The neutral point defect v_Ca (next to 7 Cu) in Ca₄Cu₃Al in Pmm2 (32 atoms/cell) was studied in DFT (r2SCAN), where its near-Fermi-level density of states (DOS, window half-width ≈ 0.4 eV) equals 0.606 states/eV per atom.
TiFeH in Pmma was studied in SOGGA11, where its near-Fermi-level density of states (DOS, window half-width ≈ 0.4 eV) equals 0.717 states/eV per atom.
Within TASK, the neutral point defect Sc_Hf in ScHf₂Co₄Si₄ in C2/m (33 atoms/cell) is found to have a near-Fermi-level density of states (DOS, window half-width ≈ 0.4 eV) of 0.573 states/eV per atom.
N substituting for O (site 1 of 4) in HfW2TiO8 in Imm2 (12.5% N) was studied in vdW-DF3-opt2, where its near-Fermi-level density of states (DOS, window half-width ≈ 0.4 eV) equals 0.549 states/eV per atom.
Within r2SCAN+SOC, the neutral point defect Biᵢ in Zr₆BiSb in Pm3̄ (32 atoms/cell) is found to have a near-Fermi-level density of states (DOS, window half-width ≈ 0.4 eV) of 0.995 states/eV per atom.
Within DFT (r2SCAN), Mn substituting for Nb in Nb2CuC in P63/mmc (1 in 16) is found to have a near-Fermi-level density of states (DOS, window half-width ≈ 0.4 eV) of 0.602 states/eV per atom.
The neutral point defect Cu_Hf in HfCuAl₅ in P4/mmm (28 atoms/cell) was studied in r2SCAN-L, where its near-Fermi-level density of states (DOS, window half-width ≈ 0.4 eV) equals 0.373 states/eV per atom.
Within DFT (r2SCAN), the point defect Ge_Sn in RhSn₂ in I4/mcm (1 of 16 replaced) is found to have a near-Fermi-level density of states (DOS, window half-width ≈ 0.4 eV) of 0.356 states/eV per atom.
CaMgNi2In4 in Amm2 was studied in HISS, where its near-Fermi-level density of states (DOS, window half-width ≈ 0.4 eV) equals 0.286 states/eV per atom.
Within r2SCAN+rVV10, the point defect P_O (next to 2 Ta) in Ba₂TaRuO₆ in P4/mmm (1 of 24 replaced) is found to have a near-Fermi-level density of states (DOS, window half-width ≈ 0.4 eV) of 0.238 states/eV per atom, a degree of spin polarisation around E_F of -65.24 %, a cell spin magnetic moment of 5 μB and a largest atomic spin magnetic moment of 0.804 μB.
Within DFT (r2SCAN), the neutral point defect Cu_Au (11-fold site) in Au₄AgCu₂ in Pbam (28 atoms/cell) is found to have a near-Fermi-level density of states (DOS, window half-width ≈ 0.4 eV) of 0.296 states/eV per atom.
Cr3N2 in C2/m was studied in MS0, where its near-Fermi-level density of states (DOS, window half-width ≈ 0.4 eV) equals 0.737 states/eV per atom.
The point defect Ca_Ba in Ba₂Sr₂Zn in I4/mmm (with 25% calcium) was studied in hybrid DFT (HSE06), where its near-Fermi-level density of states (DOS, window half-width ≈ 0.4 eV) equals 0.922 states/eV per atom.
The point defect Ba_Sr (15-fold site) in Sr₃Cu₄Al₂ in C2/m (1 of 9 replaced) was studied in HSE12, where its near-Fermi-level density of states (DOS, window half-width ≈ 0.4 eV) equals 0.379 states/eV per atom.
Within DFT-LDA, TaCo₃ in P6₃/mmc is found to have a near-Fermi-level density of states (DOS, window half-width ≈ 0.4 eV) of 1.173 states/eV per atom.
The point defect Sn_Ga in MnRuCoGa in F4̄3m (1 of 8 replaced) was studied in DFT (PBEsol), where its near-Fermi-level density of states (DOS, window half-width ≈ 0.4 eV) equals 0.755 states/eV per atom, its degree of spin polarisation around E_F equals 73.63 %, its cell spin magnetic moment equals 25.57 μB and its largest atomic spin magnetic moment equals 2.708 μB.